formula & symmetry & theory & remark & ΔH$_{f}$ [eV per atom] \\
\hline
YRh$_{4}$CuGa$_{2}$ & P4/mmm & HSE06 & doubtful: it includes the strain energy of another functional's geometry & -0.79 \\
stannite-type Ag$_{2}$ZnSnS$_{4}$ & - & PET-OMat-S (machine-learned potential) & - & -0.39 \\